RPBE//rev-vdW-DF2 run on reaction Ru(EtCp)(dmpd)* → Ru(CH3C(CH)CHC(CH2)CH3)(EtCp)* + H* on Ru(0001) precovered with 7.5 O per nm², 1.59 nm² cell, dmpd: 2,4-dimethylpentadienyl (remark: the reactant is unbound in this method, so this means little) finished: forward activation barrier from the adsorbed reactant = 1.53 eV
optB88-vdW//rev-vdW-DF2 run on surface reaction CH3N(C)CH2_ads → CH3NC_ads + CH2_ads over Mo(110) (remark: the same calculation in rev-vdW-DF2 missed its lab check) finished: forward activation barrier from the adsorbed reactant = 0.59 eV